According to B3LYP-D4/C-PCM, the second intermediate in the aqueous cleavage of the Si-N bond of Si(NH2)(OH)2-NH2 (a cluster model of silicon nitride) by acid hydrolysis with H3O⁺ (3 further explicit waters, etchant at 1 mol/L, associative path; at this point: adduct) has a length of the Si–N bond to the leaving group of 1.987 Å.

According to B3LYP-D4/C-PCM, the third transition state in the aqueous cleavage of the Si-N bond of Si(NH2)3-NHSi(CH3)3 (a cluster model of SiCN) by HF with H3O⁺ (3 further explicit waters, etchant at 1 mol/L, its parts already together, associative path; at this point: 2 H transfers) has a length of the Si–N bond to the leaving group of 1.793 Å and an imaginary frequency magnitude of 1080 cm-1.

At the B3LYP-D4/C-PCM level, the first transition state (TS1) of aqueous Si–N bond cleavage by H2O, assisted by H₃PO₄, in the Si(OH)₃-NHSiH₃ cluster model of silicon nitride (3 further explicit waters, etchant at 1 mol/L, associative path; at this point: Si-O forms) shows a length of the Si–N bond to the leaving group of 1.876 Å, an imaginary frequency magnitude of 145 cm-1, an incipient Si–O bond length of 2.309 Å and an entering group–reaction centre–leaving group angle of 176 °.

According to ωB97X-D3(BJ), the gas-phase reaction Si(CH3)3(NHSi(CH3)3) + SiCl(OSiH3)3 → SiCl(CH3)3 + Si(CH3)3(NHSi(OSiH3)3) (second reactant: a molecular model of a chloride; surface modeled: silica) has a reacting Si-N bond length in reactant 1 of 1.73 Å, a Mayer bond order of the reacting Si-N bond in the first reactant of 1.08, a net atomic charge on the first reactant's reaction-site Si from Hirshfeld population analysis of 0.42 e, a Si–Cl interatomic distance for the bond undergoing reaction in the second reactant of 2.06 Å, a Mayer bond order of the reacting Si-Cl bond in the second reactant of 1.12 and a reaction-site Si charge in the second reactant from Hirshfeld population analysis of 0.57 e.

At the B3LYP-D4/C-PCM level, the second intermediate in the aqueous cleavage of the Si-N bond of Si(NH2)2F-NHSiH3 (a cluster model of silicon nitride) by water (helped by F⁻) (3 further explicit waters, etchant at 1 mol/L, associative path; at this point: adduct) shows a length of the Si–N bond to the leaving group of 1.741 Å, an internuclear separation R(Si–O) of the new bond of 1.663 Å and an angle θ between the newly formed bond and the bond to the leaving group (LG) of 120 °.

According to B3LYP-D4/C-PCM, the first transition state (TS1) of aqueous Si–N bond cleavage by H2O, assisted by NH₃, in the Si(OH)₃-NH₂ cluster model of silicon nitride (3 further explicit waters, etchant at 1 mol/L, associative path; at this point: Si-O forms and H transfer) has a length of the Si–N bond to the leaving group of 1.900 Å, an imaginary frequency magnitude of 166 cm-1, an incipient Si–O bond length of 2.291 Å and an entering group–reaction centre–leaving group angle of 172 °.

At the B3LYP-D4/C-PCM level, the third transition state in the aqueous cleavage of the Si-N bond of Si(OH)3-NH2 (a cluster model of silicon nitride) by OH⁻ with N(CH3)4⁺ (3 further explicit waters, etchant at 1 mol/L, its parts already together, associative path; at this point: H transfer) shows a length of the Si–N bond to the leaving group of 2.041 Å and an imaginary frequency magnitude of 829 cm-1.

According to B3LYP-D4/C-PCM, the second transition state in the aqueous cleavage of the Si-N bond of SiH-NH at a corner of the cage Si4(NH)6, whose other corners bear H (a cluster model of silicon nitride) by F⁻ (3 further explicit waters, etchant at 1 mol/L, associative path; at this point: H transfer) has a length of the Si–N bond to the leaving group of 1.977 Å and an imaginary frequency magnitude of 1070 cm-1.

At the B3LYP-D4/C-PCM level, the transition state in the aqueous cleavage of the Si-N bond of Si(OH)3-N(SiH3)2 (a cluster model of silicon nitride) by HCl (3 further explicit waters, etchant at 1 mol/L, its parts already together, direct path with no adduct; at this point: Si-Cl forms and Si-N breaks) shows a length of the Si–N bond to the leaving group of 2.368 Å, an imaginary frequency magnitude of 210 cm-1, an incipient Si–Cl bond length of 2.203 Å and an entering group–reaction centre–leaving group angle of 177 °.

At the B3LYP-D4/C-PCM level, the second intermediate for Si-N bond breaking in wet etching of silicon nitride by aqueous H₂PO₄⁻ (cluster model Si(NHSiH₃)₂F-NHSiH₃) (3 further explicit waters, etchant at 1 mol/L, associative path; at this point: adduct) shows a length of the Si–N bond to the leaving group of 2.003 Å, an internuclear separation R(Si–O) of the new bond of 1.687 Å and an angle θ between the newly formed bond and the bond to the leaving group (LG) of 87 °.

According to B3LYP-D4/C-PCM, the third intermediate in the aqueous cleavage of the Si-N bond of Si(NH2)3-NHSi(OH)3 (a cluster model of silicon nitride) by water (helped by H3PO4) (3 further explicit waters, etchant at 1 mol/L, associative path; at this point: adduct) has a length of the Si–N bond to the leaving group of 1.712 Å, an internuclear separation R(Si–O) of the new bond of 1.624 Å and an angle θ between the newly formed bond and the bond to the leaving group (LG) of 126 °.

At the B3LYP-D4/C-PCM level, the first transition state in the aqueous cleavage of the Si-N bond of Si(OH)2-NH in the ring Si(OH)2NH(SiH2NH)2 (a cluster model of silicon nitride) by acid hydrolysis with H3O⁺ (3 further explicit waters, etchant at 1 mol/L, associative path; at this point: Si-O forms) shows a length of the Si–N bond to the leaving group of 1.887 Å, an imaginary frequency magnitude of 97 cm-1, an incipient Si–O bond length of 2.456 Å and an entering group–reaction centre–leaving group angle of 173 °.

At the B3LYP-D4/C-PCM level, the first intermediate in the aqueous cleavage of the Si-N bond of Si(NH2)3-NH2 (a cluster model of silicon nitride) by OH⁻ with N(CH3)4⁺ (3 further explicit waters, etchant at 1 mol/L, its parts already together, associative path; at this point: adduct) shows a length of the Si–N bond to the leaving group of 1.782 Å, an internuclear separation R(Si–O) of the new bond of 1.813 Å and an angle θ between the newly formed bond and the bond to the leaving group (LG) of 90 °.

At the B3LYP-D4/C-PCM level, the third transition state in the aqueous cleavage of the Si-N bond of SiH2(NH2)-NHSiH3 (a cluster model of hydrogen-rich nitride or polysilazane) by water (helped by H3PO4) (3 further explicit waters, etchant at 1 mol/L, associative path; at this point: Si-O forms) shows a length of the Si–N bond to the leaving group of 1.976 Å, an imaginary frequency magnitude of 111 cm-1, an incipient Si–O bond length of 2.470 Å and an entering group–reaction centre–leaving group angle of 88 °.

At the B3LYP-D4/C-PCM level, intermediate IM1 of aqueous-phase Si–N cleavage by HF in the Si3N4 model cluster SiF₃-NHSiH₃ (3 further explicit waters, etchant at 1 mol/L, associative path; at this point: adduct) shows a length of the Si–N bond to the leaving group of 1.732 Å.

At the B3LYP-D4/C-PCM level, the seventh transition state in the aqueous cleavage of the Si-N bond of Si(NH2)2F-NHSiH3 (a cluster model of silicon nitride) by water (helped by NH4⁺) (3 further explicit waters, etchant at 1 mol/L, associative path; at this point: Si-N breaks) shows a length of the Si–N bond to the leaving group of 2.707 Å and an imaginary frequency magnitude of 86 cm-1.

At the B3LYP-D4/C-PCM level, the third transition state in the aqueous cleavage of the Si-N bond of Si(NH2)2F-NHSiH3 (a cluster model of silicon nitride) by water (no further explicit waters, etchant at 1 mol/L, associative path; at this point: Si-N breaks) shows a length of the Si–N bond to the leaving group of 2.454 Å and an imaginary frequency magnitude of 133 cm-1.

At the B3LYP-D4/C-PCM level, the first intermediate in the aqueous cleavage of the Si-N bond of Si(NH2)2F-NH2 (a cluster model of silicon nitride) by HF2⁻ (3 further explicit waters, etchant at 1 mol/L, associative path; at this point: adduct) shows a length of the Si–N bond to the leaving group of 1.735 Å.

According to B3LYP-D4/C-PCM, the second transition state in the aqueous cleavage of the Si-N bond of Si(NHSiH3)3-NH2 (a cluster model of silicon nitride) by HF with H3O⁺ (3 further explicit waters, etchant at 1 mol/L, its parts already together, associative path; at this point: H transfer) has a length of the Si–N bond to the leaving group of 1.986 Å and an imaginary frequency magnitude of 771 cm-1.

At the B3LYP-D4/C-PCM level, the first transition state in the aqueous cleavage of the Si-N bond of SiCl(OH)2-NHSiH3 (a cluster model of nitride with leftover Cl) by H3PO4 (3 further explicit waters, etchant at 1 mol/L, associative path; at this point: Si-O forms) shows a length of the Si–N bond to the leaving group of 1.701 Å, an imaginary frequency magnitude of 128 cm-1, an incipient Si–O bond length of 2.347 Å and an entering group–reaction centre–leaving group angle of 79 °.

According to B3LYP-D4/C-PCM, the second intermediate in the aqueous cleavage of the Si-N bond of Si(NH2)2-NH in the ring Si(NH2)2NH(SiH2NH) (a cluster model of silicon nitride) by HF2⁻ (3 further explicit waters, etchant at 1 mol/L, associative path; at this point: adduct) has a length of the Si–N bond to the leaving group of 2.206 Å, an internuclear separation R(Si–F) of the new bond of 1.688 Å and an angle θ between the newly formed bond and the bond to the leaving group (LG) of 173 °.

According to B3LYP-D4/C-PCM, the fourth intermediate in the aqueous cleavage of the Si-N bond of Si(NH2)3-NHSi(OH)3 (a cluster model of silicon nitride) by F⁻ (3 further explicit waters, etchant at 1 mol/L, associative path; at this point: adduct) has a length of the Si–N bond to the leaving group of 2.077 Å, an internuclear separation R(Si–F) of the new bond of 1.718 Å and an angle θ between the newly formed bond and the bond to the leaving group (LG) of 179 °.

At the B3LYP-D4/C-PCM level, the third intermediate in the aqueous cleavage of the Si-N bond of SiF3-NHSiH3 (a cluster model of silicon nitride) by NH3 (3 further explicit waters, etchant at 1 mol/L, associative path; at this point: adduct) shows a length of the Si–N bond to the leaving group of 1.942 Å, an internuclear separation R(Si–O) of the new bond of 1.734 Å and an angle θ between the newly formed bond and the bond to the leaving group (LG) of 93 °.

According to B3LYP-D4/C-PCM, the second transition state in the aqueous cleavage of the Si-N bond of Si(OH)2-NH in the ring Si(OH)2NH(SiH2NH)3 (a cluster model of silicon nitride) by H3PO4 (3 further explicit waters, etchant at 1 mol/L, associative path; at this point: Si-N breaks) has a length of the Si–N bond to the leaving group of 2.628 Å and an imaginary frequency magnitude of 88 cm-1.

According to ωB97X-D3(BJ), the product complex of the gas-phase reaction C6H5NH2 + Si(OH)3(Si(OH)3) → SiH(OH)3 + Si(OH)3(NHC6H5) (singlet; second reactant: a molecular model of an oxygen vacancy, which is an Si-Si bond; surface modeled: silica) has a distance between the Si and N atoms that become bonded in the reaction of 1.72 Å and a Mayer bond order of the Si–N bond formed in the reaction of 1.10.

At the ωB97X-D3(BJ) level, the transition state of the gas-phase reaction Si(CH3)3(N(CH3)2) + Si(NH2)(OSiH3)3 → Si(CH3)3(NH2) + Si(OSiH3)3(N(CH3)2) (singlet path; second reactant: a molecular model of an amino group on oxide; surface modeled: silicon oxynitride) shows a Si-N distance (longer forming bond) of 2.00 Å and a Si-N Mayer bond order (longer forming bond) of 0.69.

At the B3LYP-D4/C-PCM level, the first transition state in the aqueous cleavage of the Si-N bond of Si(OH)3-NHCH3 (a cluster model of SiCN) by water (helped by H3PO4) (3 further explicit waters, etchant at 1 mol/L, associative path; at this point: Si-O forms) shows a length of the Si–N bond to the leaving group of 1.881 Å, an imaginary frequency magnitude of 151 cm-1, an incipient Si–O bond length of 2.348 Å and an entering group–reaction centre–leaving group angle of 174 °.

At the B3LYP-D4/C-PCM level, the first transition state in the aqueous cleavage of the Si-N bond of Si(OPO(OH)2)(OH)2-NHSiH3 (a cluster model of nitride in phosphoric acid) by water (helped by H3PO4) (3 further explicit waters, etchant at 1 mol/L, associative path; at this point: Si-O forms) shows a length of the Si–N bond to the leaving group of 1.863 Å, an imaginary frequency magnitude of 133 cm-1, an incipient Si–O bond length of 2.363 Å and an entering group–reaction centre–leaving group angle of 176 °.

According to B3LYP-D4/C-PCM, the first intermediate in the aqueous cleavage of the Si-N bond of SiF3-NHSiH3 (a cluster model of silicon nitride) by NH2OH (by its O) (3 further explicit waters, etchant at 1 mol/L, associative path; at this point: adduct) has a length of the Si–N bond to the leaving group of 1.697 Å, an internuclear separation R(Si–O) of the new bond of 1.954 Å and an angle θ between the newly formed bond and the bond to the leaving group (LG) of 87 °.

According to B3LYP-D4/C-PCM, the second intermediate in the aqueous cleavage of the Si-N bond of SiH2(NH2)-NHSiH3 (a cluster model of hydrogen-rich nitride or polysilazane) by HF (3 further explicit waters, etchant at 1 mol/L, associative path; at this point: adduct) has a length of the Si–N bond to the leaving group of 2.046 Å.

At the B3LYP-D4/C-PCM level, the second transition state in the aqueous cleavage of the Si-N bond of Si(NH2)F2-N(SiH3)2 (a cluster model of silicon nitride) by F⁻ (3 further explicit waters, etchant at 1 mol/L, associative path; at this point: Si-O forms and 2 H transfers) shows a length of the Si–N bond to the leaving group of 1.818 Å, an imaginary frequency magnitude of 769 cm-1, an incipient Si–O bond length of 2.048 Å and an entering group–reaction centre–leaving group angle of 86 °.

At the B3LYP-D4/C-PCM level, the fourth intermediate in the aqueous cleavage of the Si-N bond of Si(NH2)F2-N(SiH3)2 (a cluster model of silicon nitride) by HF2⁻ (3 further explicit waters, etchant at 1 mol/L, associative path; at this point: adduct) shows a length of the Si–N bond to the leaving group of 1.825 Å, an internuclear separation R(Si–O) of the new bond of 1.784 Å and an angle θ between the newly formed bond and the bond to the leaving group (LG) of 94 °.